First-principles data

Q: What does RPBE give for Mn segregated to the coincidence interface between Ru(0001) and Si-terminated 3C-SiC(111) (one solute atom per 0.76 nm², matched at 4:3 surface cells, rotated by 30°, SiC strained by 1.4% and 1.4%) (remark: the same calculation in r2SCAN missed its lab check; an idealized interface, with no sites tried inside the SiC)?
A: The Δ(2γ_int) per solute atom in the Rice-Wang model, solute on the Ru fracture surface (negative = embrittling) is -0.03 eV.

Task: estimate the r2SCAN result for In at the Cu(111)/TiN(111) coincidence interface with N-terminated TiN (one solute atom per 0.66 nm², matched at 4:3 surface cells, rotated by 30°, TiN strained by -2.4% and -2.4%) (remark: this method missed its lab check; an idealized interface, with no sites tried inside the TiN).
Answer: Δ(2γ_int) per solute atom in the Rice-Wang model, solute on the Cu fracture surface (negative = embrittling) -1.25 eV and segregation-induced change in ideal work of fracture per unit area, solute ending up on the Cu fracture surface -0.30 J m⁻²

Q: What does RPBE give for Cl dopant at the fcc-Cu Σ19[1-10](331) STGB (one solute atom per 1.11 nm²) (remark: only its sign in r2SCAN was checked against measurements)?
A: The free-surface minus interface segregation energy per solute atom (Rice-Wang, negative = embrittling), with the solute at its as-cleaved surface site is -2.61 eV.

Q: What does r2SCAN give for H at the Rh(111)/TiN(111) coincidence interface with N-terminated TiN (one solute atom per 1.00 nm², matched at 16:13 surface cells, rotated by 13.9°, TiN strained by -0.4% and -0.4%) (remark: this method missed its lab check; an idealized interface, with no sites tried inside the TiN; the host has moments that may be an artifact)?
A: The Δ(2γ_int) per solute atom in the Rice-Wang model, solute on the Rh fracture surface (negative = embrittling) is -0.84 eV and the segregation-induced change in ideal work of fracture per unit area, solute ending up on the Rh fracture surface is -0.13 J m⁻².

Q: What does r2SCAN give for F at the Σ7 (21-30)[0001] symmetric tilt grain boundary in hcp Ru (one solute atom per 0.61 nm²) (remark: only its sign was checked against measurements; the host has moments that may be an artifact)?
A: The ΔW_sep per solute atom (Rice-Wang), solute at the most stable site of either fracture surface, negative for embrittlement is -3.66 eV and the solute-induced change in work of separation, with the solute at its most stable site on either fracture surface is -0.96 J m⁻².

Q: What does RPBE give for substitutional Ti on the Si site at the Si-terminated CoSi2(111)/β-Si3N4(0001) coincidence interface (one solute atom per 0.49 nm², matched at 4:1 surface cells, rotated by 0°, Si3N4 strained by -1.2% and -1.2%) (remark: the same calculation in r2SCAN missed its lab check; an idealized interface, with no sites tried inside the Si3N4; the fracture surfaces are metastable)?
A: The Rice-Wang strengthening energy per solute atom (positive = strengthening, negative = embrittling), solute remaining on the CoSi2 surface is -0.06 eV.

Task: estimate the RPBE result for Cl segregated at the Σ7 (321)[-111] symmetric tilt grain boundary in fcc Rh (one solute atom per 0.81 nm²) (remark: only its sign in r2SCAN was checked against measurements).
Answer: free-surface minus interface segregation energy per solute atom (Rice-Wang, negative = embrittling), with the solute at its as-cleaved surface site -2.80 eV

Task: estimate the RPBE result for interstitial H at the Si-terminated NiSi2(111)/Ta-terminated WC-type TaN(0001) coincidence interface (one solute atom per 0.88 nm², matched at 7:12 surface cells, rotated by 10.9°, TaN strained by -1% and -1%) (remark: the same calculation in r2SCAN missed its lab check; an idealized interface, with no sites tried inside the TaN; the conductor would break within itself first).
Answer: Rice-Wang strengthening energy per solute atom (positive = strengthening, negative = embrittling), solute remaining on the TaN surface -1.08 eV

Task: estimate the PBEsol result for the (011) twin boundary of C54 TiSi2 with an interstitial C atom (one solute atom per 1.13 nm², with a the shortest axis and c the longest) (remark: not checked against measurements; the fracture surfaces are metastable).
Answer: free-surface minus interface segregation energy per solute atom (Rice-Wang, negative = embrittling), with the solute at its as-cleaved surface site -1.50 eV

Q: What does PBEsol give for the Cu(111)/Si-terminated 3C-SiC(111) coincidence interface containing Sn (one solute atom per 0.72 nm², matched at 13:9 surface cells, rotated by 13.9°, SiC strained by -1.4% and -1.4%) (remark: the same calculation in r2SCAN missed its lab check; an idealized interface, with no sites tried inside the SiC; the conductor would break within itself first)?
A: The Δ(2γ_int) per solute atom in the Rice-Wang model, solute on the Cu fracture surface (negative = embrittling) is -1.23 eV.

Q: What does RPBE give for C in an interstitial site at the commensurate RuAl(110)/3C-SiC(111) interface with Si termination on the SiC side (one solute atom per 1.64 nm², matched at 13:20 surface cells, rotated by 16.1°, SiC strained by 0.8% and -1.3%) (remark: the same calculation in r2SCAN missed its lab check; an idealized interface, with no sites tried inside the SiC; includes a transfer of charge that parted faces wouldn't have)?
A: The Rice-Wang strengthening energy per solute atom (positive = strengthening, negative = embrittling), solute remaining on the SiC surface is -0.76 eV.

Task: estimate the r2SCAN result for an interstitial carbon atom at the commensurate interface between tetragonal MoSi2(110) and the Ta-terminated (0001) surface of WC-type TaN (one solute atom per 0.71 nm², matched at 4:9 surface cells, rotated by 0.1°, TaN strained by 2.8% and 2.5%) (remark: this method missed its lab check; an idealized interface, with no sites tried inside the TaN; a lower, rearranged form isn't counted; the host has moments that may be an artifact; the conductor would break within itself first).
Answer: Rice-Wang strengthening energy per solute atom (positive = strengthening, negative = embrittling), solute remaining on the TaN surface -1.21 eV and solute-induced change in the work of separation per unit area, with the solute left on the TaN fracture surface -0.27 J m⁻²

Task: estimate the PBEsol result for C substituting for Si at the Σ11 (113)[1-10] symmetric tilt grain boundary in fluorite NiSi2 (one solute atom per 0.72 nm²) (remark: not checked against measurements).
Answer: free-surface minus interface segregation energy per solute atom (Rice-Wang, negative = embrittling), with the solute at its as-cleaved surface site 0.90 eV

Task: estimate the PBEsol result for interstitial N at the coincidence interface of tetragonal MoSi2(110) with N-terminated wurtzite AlN(000-1) (one solute atom per 0.71 nm², matched at 4:9 surface cells, rotated by 0.1°, AlN strained by -2.8% and -3.1%) (remark: the same calculation in r2SCAN missed its lab check; an idealized interface, with no sites tried inside the AlN; the conductor would break within itself first; the fracture surfaces are metastable).
Answer: Rice-Wang strengthening energy per solute atom (positive = strengthening, negative = embrittling), solute remaining on the MoSi2 surface 0.07 eV

Q: What does r2SCAN give for interstitial O at the coincidence interface of tetragonal MoSi2(110) with Si-terminated 3C-SiC(111) (one solute atom per 0.71 nm², matched at 4:9 surface cells, rotated by 0.1°, SiC strained by -2% and -2.3%) (remark: this method missed its lab check; an idealized interface, with no sites tried inside the SiC; includes a transfer of charge that parted faces wouldn't have)?
A: The Rice-Wang strengthening energy per solute atom (positive = strengthening, negative = embrittling), solute remaining on the SiC surface is -0.71 eV and the solute-induced change in the work of separation per unit area, with the solute left on the SiC fracture surface is -0.16 J m⁻².

Q: What does r2SCAN give for bcc Mo Σ5 (001) twist grain boundary containing Zn (one solute atom per 0.99 nm²) (remark: only its sign was checked against measurements)?
A: The free-surface minus interface segregation energy per solute atom (Rice-Wang, negative = embrittling), with the solute at its as-cleaved surface site is -1.01 eV and the change in work of separation per unit area (solute left in its as-cleaved position) is -0.16 J m⁻².

Q: What does r2SCAN+rVV10 give for C at the coherent Cu(111)/bilayer h-BN interface (one solute atom per 0.66 nm², matched at 1:1 surface cells, rotated by 0°, BN strained by 0.7% and 0.7%) (remark: the same calculation in r2SCAN missed its lab check; an idealized interface, with no sites tried inside the BN; may not be fully relaxed; includes a transfer of charge that parted faces wouldn't have)?
A: The Rice-Wang strengthening energy per solute atom (positive = strengthening, negative = embrittling), solute remaining on the BN surface is 4.51 eV and the solute-induced change in the work of separation per unit area, with the solute left on the BN fracture surface is 1.10 J m⁻².

Q: What does PBEsol give for Sn-doped Cu(111)/bcc Ta(110) coincidence interface (one solute atom per 0.78 nm², matched at 14:10 surface cells, rotated by 10.2°, Ta strained by 3.1% and -2.7%) (remark: the same calculation in r2SCAN missed its lab check; an idealized interface, with no sites tried inside the Ta; the conductor would break within itself first)?
A: The Δ(2γ_int) per solute atom in the Rice-Wang model, solute on the Cu fracture surface (negative = embrittling) is -0.98 eV.

Q: What does PBEsol give for S substitution for Ni at the (011) TB in MnP-type NiSi (one solute atom per 0.66 nm²) (remark: not checked against measurements)?
A: The free-surface minus interface segregation energy per solute atom (Rice-Wang, negative = embrittling), with the solute at its as-cleaved surface site is -1.82 eV.

Q: What does r2SCAN give for B at the coincidence interface of Mo(110) with Ta-terminated WC-type TaN(0001) (one solute atom per 1.05 nm², matched at 15:14 surface cells, rotated by 0.4°, TaN strained by 1.4% and -0.7%) (remark: this method missed its lab check; an idealized interface, with no sites tried inside the TaN; the host has moments that may be an artifact)?
A: The Rice-Wang strengthening energy per solute atom (positive = strengthening, negative = embrittling), solute remaining on the TaN surface is 0.04 eV and the solute-induced change in the work of separation per unit area, with the solute left on the TaN fracture surface is 0.01 J m⁻².

Task: estimate the r2SCAN result for Ti at the coincidence interface of Ru(0001) with Ti-terminated TiN(111) (one solute atom per 1.01 nm², matched at 16:13 surface cells, rotated by 13.9°, TiN strained by 0.3% and 0.3%) (remark: this method missed its lab check; an idealized interface, with no sites tried inside the TiN; the conductor would break within itself first).
Answer: Rice-Wang strengthening energy per solute atom (positive = strengthening, negative = embrittling), solute remaining on the TiN surface 1.80 eV and solute-induced change in the work of separation per unit area, with the solute left on the TiN fracture surface 0.28 J m⁻²

Q: What does RPBE give for interstitial B at the coincidence interface of RuAl(110) with Ta-terminated WC-type TaN(0001) (one solute atom per 1.51 nm², matched at 6:10 surface cells, rotated by 24.7°, TaN strained by 1.6% and -0.5%) (remark: the same calculation in r2SCAN missed its lab check; an idealized interface, with no sites tried inside the TaN; the conductor would break within itself first)?
A: The Rice-Wang strengthening energy per solute atom (positive = strengthening, negative = embrittling), solute remaining on the TaN surface is -0.16 eV.

Task: estimate the r2SCAN result for Sn on the Cu site at the (101)[010] symmetric tilt grain boundary in θ-CuAl2 (one solute atom per 0.92 nm²) (remark: not checked against measurements; a lower structure of the clean boundary exists).
Answer: ΔW_sep per solute atom (Rice-Wang), solute at the most stable site of either fracture surface, negative for embrittlement -1.79 eV, solute-induced change in work of separation, with the solute at its most stable site on either fracture surface -0.31 J m⁻² and ΔE_seg,surf vs substitutional site in bulk CuAl2, most stable site on either fracture surface, negative if bound -2.24 eV

Task: estimate the PBEsol result for interstitial B at the Σ9 (221)[1-10] symmetric tilt grain boundary in fluorite CoSi2 (one solute atom per 1.27 nm²) (remark: not checked against measurements).
Answer: free-surface minus interface segregation energy per solute atom (Rice-Wang, negative = embrittling), with the solute at its as-cleaved surface site -0.19 eV

Task: estimate the r2SCAN result for H segregated at the Σ5 (210)[001] symmetric tilt grain boundary in fcc Ir (one solute atom per 0.83 nm²) (remark: only its sign was checked against measurements; the fracture surfaces are metastable).
Answer: ΔW_sep per solute atom (Rice-Wang), solute at the most stable site of either fracture surface, negative for embrittlement -0.95 eV and solute-induced change in work of separation, with the solute at its most stable site on either fracture surface -0.18 J m⁻²

Task: estimate the r2SCAN result for Cl substituting for Mo at the coincidence interface of tetragonal MoSi2(110) with bcc Ta(110) (one solute atom per 1.06 nm², matched at 3:7 surface cells, rotated by 24.7°, Ta strained by 1.4% and -3.1%) (remark: this method missed its lab check; an idealized interface, with no sites tried inside the Ta; a lower, rearranged form isn't counted; the conductor would break within itself first).
Answer: Δ(2γ_int) per solute atom in the Rice-Wang model, solute on the Ta fracture surface (negative = embrittling) -5.53 eV and segregation-induced change in ideal work of fracture per unit area, solute ending up on the Ta fracture surface -0.83 J m⁻²

Q: What does PBEsol give for S substituting for Co at the coincidence interface of Si-terminated CoSi2(111) with N-terminated wurtzite AlN(000-1) (one solute atom per 1.10 nm², matched at 9:13 surface cells, rotated by 13.9°, AlN strained by 0.7% and 0.7%) (remark: the same calculation in r2SCAN missed its lab check; an idealized interface, with no sites tried inside the AlN; the conductor would break within itself first)?
A: The Rice-Wang strengthening energy per solute atom (positive = strengthening, negative = embrittling), solute remaining on the CoSi2 surface is -1.75 eV.

Task: estimate the RPBE result for P substituting for W at the tetragonal WSi2(110)/Ti-terminated TiN(111) coincidence interface (one solute atom per 0.71 nm², matched at 4:9 surface cells, rotated by 0.2°, TiN strained by 1.2% and 0.4%) (remark: the same calculation in r2SCAN missed its lab check; an idealized interface, with no sites tried inside the TiN; the conductor would break within itself first).
Answer: Rice-Wang strengthening energy per solute atom (positive = strengthening, negative = embrittling), solute remaining on the WSi2 surface -0.89 eV

Task: estimate the r2SCAN result for interstitial N at the Si-terminated CoSi2(111)/Ti(0001) coincidence interface (one solute atom per 0.86 nm², matched at 7:12 surface cells, rotated by 10.9°, Ti strained by -2.2% and -2.2%) (remark: this method missed its lab check; an idealized interface, with no sites tried inside the Ti; the partner has distorted; the fracture surfaces are metastable; the host has moments that may be an artifact; the interface was relaxed in a higher electronic state; the conductor would break within itself first).
Answer: Rice-Wang strengthening energy per solute atom (positive = strengthening, negative = embrittling), solute remaining on the CoSi2 surface 4.55 eV and solute-induced change in the work of separation per unit area, with the solute left on the CoSi2 fracture surface 0.85 J m⁻²

Task: estimate the r2SCAN result for Ti at the Al/TiN coincidence interface (Al(111) ∥ TiN(111), Ti-terminated) (one solute atom per 0.90 nm², matched at 13:12 surface cells, rotated by 16.1°, TiN strained by -1.7% and -1.7%) (remark: this method missed its lab check; an idealized interface, with no sites tried inside the TiN; may depend on the cell's size; the fracture surfaces are metastable; the conductor would break within itself first).
Answer: Δ(2γ_int) per solute atom in the Rice-Wang model, solute on the Al fracture surface (negative = embrittling) 0.19 eV and segregation-induced change in ideal work of fracture per unit area, solute ending up on the Al fracture surface 0.03 J m⁻²

Task: estimate the PBEsol result for C substituting for Si at the (103)[010] symmetric tilt grain boundary in C11b WSi2 (one solute atom per 1.00 nm²) (remark: not checked against measurements).
Answer: ΔW_sep per solute atom (Rice-Wang), solute at the most stable site of either fracture surface, negative for embrittlement -1.18 eV

Task: estimate the RPBE result for interstitial O at the metastable form of the coincidence interface of IrAl(110) with O-terminated α-quartz SiO2(0001) (one solute atom per 1.27 nm², matched at 10:6 surface cells, rotated by 0°, SiO2 strained by 1.4% and -0.6%) (remark: the same calculation in r2SCAN missed its lab check; an idealized interface, with no sites tried inside the SiO2; the partner has distorted; the clean interface may be only metastable; the conductor would break within itself first; the fracture surfaces are metastable; the bare oxygen-rich face may have a lower form).
Answer: Rice-Wang strengthening energy per solute atom (positive = strengthening, negative = embrittling), solute remaining on the IrAl surface -2.05 eV